GaAl<sub>2</sub>As<sub>2</sub>Sb in P3m1 | r2SCAN (remark: without LO-TO splitting) | ω<sub>max</sub>(Γ) 371 cm-1
WAu<sub>3</sub> in P6<sub>3</sub>/mmc | LDA | calculated energy band gap 0.0 eV
InAl<sub>3</sub>As<sub>4</sub> in Pmm2 | r2SCAN (remark: without LO-TO splitting) | ω<sub>max</sub>(Γ) 378 cm-1
WMoVC<sub>3</sub> in P-6 | PBEsol | C<sub>33</sub> 871.3 GPa | C<sub>44</sub> 231.9 GPa | Poisson's ratio from the Hill-averaged bulk and shear moduli 0.240 | aggregate compressional wave velocity V<sub>P</sub> 7.948 km/s | transverse sound velocity v<sub>t</sub> of the polycrystalline aggregate 4.646 km/s | elastic Debye temperature θ<sub>D</sub> 716.1 K